First-principles data

magnesium oxide in Fm-3m, substitutional carbon impurity at the oxygen site (CO), overall spin moment 1 μB when the defect charge is +3, 2 μB when it is +2, metastable arrangement when it is +2 | DD-r2SCAN (remark: it has rearranged away from the named sites; one charge is never the lowest (negative U); such values missed their lab check) | vertical emission energy if radiative (electron capture at charge +3): 1.80 eV | vertical photoionization energy (electron release from charge +2): 5.18 eV | vertical emission energy if radiative (hole capture at charge +2): 3.44 eV | vertical photoionization energy (hole release from charge +3): 6.82 eV
HfZrO4 in Pc, vacancy of O next to interstitial H, on the O site with 2 Hf + 1 Zr neighbours at a mean 2.11 Å, net spin 1 μB at charge +2 and 0 μB at charge +1, in a metastable form at charge +1 | HSE06 hybrid DFT (remark: one charge is never the lowest (negative U); the pair isn't bound at some charges; such energies were too low in their lab check) | vertical emission energy if radiative (electron capture at charge +2): 0.66 eV | vertical photoionization energy (electron release from charge +1): 2.49 eV
w-aluminum nitride, substitutional tantalum impurity at the aluminum site (TaAl), total magnetization (μB): 1 for q = +1, 2 for q = 0 | DD-r2SCAN (remark: such values missed their lab check) | vertical emission energy if radiative (electron capture at charge +1): 1.34 eV | vertical photoionization energy (electron release from charge 0): 2.97 eV | vertical emission energy if radiative (hole capture at charge 0): 3.68 eV | vertical photoionization energy (hole release from charge +1): 5.31 eV
hexagonal La2O3 in P-3m1, C on La's site, net spin 1 μB at charge 0 and 0 μB at charge -1, in a metastable form at charge 0 | r2SCAN meta-GGA (remark: it has rearranged away from the named sites; one charge is never the lowest (negative U); such energies were too low in their lab check) | vertical emission energy if radiative (electron capture at charge 0): 0.46 eV | vertical photoionization energy (electron release from charge -1): 3.90 eV
monoclinic hafnia, defect pair of a substitutional carbon impurity at the oxygen site and a substitutional lanthanum impurity at the hafnium site (CO–LaHf), O site in a shell of 3 Hf, mean radius 2.08 Å, charge states +3 and +2 with net moments of 0 μB and 1 μB respectively | r2SCAN meta-GGA (remark: it has rearranged away from the named sites; such energies were too low in their lab check) | vertical emission energy if radiative (electron capture at charge +3): 1.15 eV | vertical photoionization energy (electron release from charge +2): 3.82 eV
wurtzite zinc oxide in P63mc, substitutional molybdenum impurity at the zinc site (MoZn), total magnetization (μB): 0 for q = +4, 1 for q = +3 | HISS (remark: an unsure charge correction; such values missed their lab check) | vertical emission energy if radiative (electron capture at charge +4): 1.56 eV | vertical photoionization energy (hole release from charge +4): 1.90 eV
monoclinic gallium(III) oxide, defect pair of a substitutional iron impurity at the gallium site and a hydrogen interstitial (Fe_Ga–H_i), 6-coordinate Ga site, mean Ga–O bond length 2.00 Å, spin-only moments 5 μB (charge +1) and 4 μB (charge 0), charge +1 in a higher-lying local minimum | HSE06 hybrid DFT (remark: the host also self-traps holes; such energies were too low in their lab check) | vertical emission energy if radiative (hole capture at charge 0): 2.05 eV | vertical photoionization energy (hole release from charge +1): 4.04 eV
4H-silicon carbide, defect pair of a substitutional phosphorus impurity at the carbon site and a hydrogen interstitial (P_C–H_i), C site with quasi-cubic stacking, spin magnetic moments of 1 μB in the +1 charge state and 0 μB in the 0 charge state, with the +1 state in a metastable atomic configuration | DD-r2SCAN (remark: one charge is never the lowest (negative U); such values missed their lab check) | vertical emission energy if radiative (electron capture at charge +1): 2.23 eV | vertical photoionization energy (electron release from charge 0): 3.42 eV | vertical emission energy if radiative (hole capture at charge 0): 0.08 eV | vertical photoionization energy (hole release from charge +1): 1.27 eV
rutile TiO2 in P42/mnm, vacancy of Ti, net spin 2 μB at charge 0 and 1 μB at charge -1 | HSE06 hybrid DFT (remark: one charge is never the lowest (negative U); depends on the cell's size; such energies were too low in their lab check) | vertical emission energy if radiative (electron capture at charge 0): 0.31 eV
zinc blende gallium phosphide in F-43m, substitutional platinum impurity at the gallium site (PtGa), total magnetization (μB): 2 for q = +1, 3 for q = 0 | HISS (remark: the spin is unsure; such values missed their lab check) | vertical emission energy if radiative (electron capture at charge +1): 2.06 eV | vertical photoionization energy (electron release from charge 0): 2.37 eV | vertical emission energy if radiative (hole capture at charge 0): 0.17 eV | vertical photoionization energy (hole release from charge +1): 0.48 eV
zinc-blende GaAs in F-43m, O on As's site, net spin 0 μB at charge +1 and 1 μB at charge 0 | DD-r2SCAN (remark: one charge is never the lowest (negative U); such values missed their lab check) | vertical emission energy if radiative (electron capture at charge +1): 0.05 eV | vertical photoionization energy (electron release from charge 0): 0.82 eV | vertical emission energy if radiative (hole capture at charge 0): 0.53 eV | vertical photoionization energy (hole release from charge +1): 1.30 eV
alpha-aluminum oxide, substitutional tantalum impurity at the aluminum site (TaAl), total magnetization (μB): 0 for q = +2, 1 for q = +1 | DD-r2SCAN (remark: such values missed their lab check) | vertical emission energy if radiative (electron capture at charge +2): 3.53 eV | vertical photoionization energy (electron release from charge +1): 6.12 eV | vertical emission energy if radiative (hole capture at charge +1): 4.03 eV | vertical photoionization energy (hole release from charge +2): 6.62 eV